First-principles data

Crystal; Space group; Method; Result
Pt2Co4Pd; R3m; TM; calculated band gap 0.00 eV
AuAgCo2In2; P3m1; DFT-r2SCAN; net magnetic moment 0.58 μB per atom